DFT results

amorphous GaZnO_x (Ga/Zn = 1/5), Zn atom (neighbours O at 1.92, 1.97 and 2.00 Å; nearest metal Zn at 2.91 Å; 2.0 Å from the defect) at an O vacancy (charge +1; the missing O was bonded to 4 Zn; nearest metals Zn at 1.5 Å, Zn at 2.0 Å, Zn at 2.0 Å, Zn at 2.9 Å and Zn at 3.5 Å); r²SCAN (remark: a learned potential made the glass; this form is never the stable one in HSE06); local s spin magnetization inside the PAW sphere: 0.036 electrons; p-orbital spin population in the atom's PAW sphere: 0.043 electrons; nd↑ − nd↓ in the atom's PAW sphere: 0.008 electrons
gas-phase dissociation SnMe3(OPh)⁻ → SnMe2(OPh) + CH3⁻; ωB97M-V//ωB97X-D3(BJ) (remark: not checked against measurements); fragmentation energy at 0 K: 3.02 eV
gas-phase reaction Fe(CO)4(OH2) → Fe(CO)3(OH2) + CO; ωB97M(2)//PBE0-D3(BJ) (remark: this method missed its lab check; far from the other functionals; a ground state's spin is unsure); BDE at 298 K: 194.4 kJ/mol
KNbO3 crystallized in a perovskite lattice, (001) film at +1% biaxial strain, space group Amm2; r²SCAN+rVV10 (remark: not checked against measurements); mean distance between potassium and its coordinating neighbours: 2.832 Å; shortest K bond length: 2.732 Å; effective coordination number (ECoN) of K: 11.8; maximum displacement of potassium atoms from their ideal sites: 0.12 Å; mean distance between niobium and its coordinating neighbours: 1.966 Å; shortest Nb bond length: 1.877 Å
solid Mo(C2HF2N)(CO)5 (C2HF2N has SMILES [C-]#[N+]C(F)F), molecular crystal, space group P-1, 2 formula units per primitive cell, hypothetical packing copied from the Cr analogue; r²SCAN+rVV10//rev-vdW-DF2 (remark: the same calculation in rev-vdW-DF2 missed its lab check on differences between like compounds; melting and decomposition are ignored; a very soft mode may overstate the entropy and pressure); base-10 logarithm of the vapor pressure in Pa at -75 °C: -7.6; base-10 logarithm of the vapor pressure in Pa at -25 °C: -2.1; base-10 logarithm of the vapor pressure in Pa at 25 °C: 1.5; sublimation temperature T_sub at a vapour pressure of 1 mmHg: 310 K
the aqueous oxidation of the Si-Ge bond of Si(GeH3)F2-GeH3 (a cluster model of SiGe) by HO2⁻, 3 further explicit waters, etchant at 1 mol/L, an alternative to the lowest path found, multistep oxidation; LC-ωPBE-D3(BJ)/SMD//B3LYP-D4 (remark: this method missed its lab check; rough, as a constrained structure stands in for a saddle; ωB97M-V's barriers for Ge and SiGe are far above those from measured etch rates); Gibbs energy of activation at 25 °C taken as the largest increase from the reactants or any preceding minimum: 66.4 kJ/mol
gas-phase proton-transfer reaction Pt(CH2CHCH2)2 + N2H4 → Pt(CH2CHCH2)(NH2NH) + CH3CHCH2; transition-state theory with Eckart tunneling on ωB97M-V//ωB97X-D3(BJ) (remark: this method missed its lab check on rates); log10 of the ratio of reaction rate to collision rate at 100 °C in the high-pressure limit: -13.8; log10 of the ratio of reaction rate to collision rate at 200 °C in the high-pressure limit: -12.0; log10 of the ratio of reaction rate to collision rate at 300 °C in the high-pressure limit: -10.7; log10 of the ratio of reaction rate to collision rate at 400 °C in the high-pressure limit: -9.9
the gas-phase dissociation Ge(OH)(Me-amd)⁺ → Ge(OH) + Me-amd⁺ (rearranged), Me-amd: N,N'-dimethylacetamidinato; ωB97M-V//ωB97X-D3(BJ) (remark: not checked against measurements); fragmentation energy at 0 K: 4.27 eV